Simulation summary

[GGA-PBEsol] tetragonal Br₂F₄GeRb₂ [No. 139], +2.25% (100) biaxial strain, out-of-plane dimension fixed: softest optical mode frequency at q = 0 (negative if unstable) = 41.80 cm-1, ε_∞ (isotropic average) = 2.306, mean long-wavelength refractive index = 1.519
[GGA-PBEsol] AlIn3PAsSb2 [Cm]: v_L (polycrystal) = 4.134 km s⁻¹, polycrystalline transverse sound velocity = 2.244 km s⁻¹, elastic Debye temperature θ_D = 242.6 K
[GGA-PBEsol] tetragonal CuPPd [No. 129]: V/N = 13.3 Å^3/atom
[AFQMC] monoclinic ordered Ba₀.₅Sr₁.₅H₃Br [No. 8]: cohesive energy (E_coh) = 3.104 eV/atom
[r²SCAN] orthorhombic Al₃Nb₂TaTi₃W₃ [No. 44], +2% (001) biaxial strain, out-of-plane dimension fixed: ΔE vs. the undeformed cell = 15.33 meV atom⁻¹, mean in-plane stress (negative in compression) = 7.202 GPa
[GFN1-xTB (tight binding)] tetragonal AgCl₄Cu₃ [No. 121], ε_biax = -1.6% in the (001) plane: theoretical E_g (direct) = 1.677 eV
[SevenNet-l3i5 (machine-learned potential)] tetragonal Ga₂TaTi₄V [No. 139], ε_biax = +1% in the (001) plane (remark: doubtful: it relaxed to a cell whose proportions differ from the given one's by over 8%): ΔE vs. the undeformed cell = 0.389 meV atom⁻¹, mean in-plane stress (negative in compression) = 0.404 GPa
[PET-MAD-S 1.6 (machine-learned potential)] tetragonal InRu₆V₄Zn [No. 139]: V/N = 14.1 Å^3/atom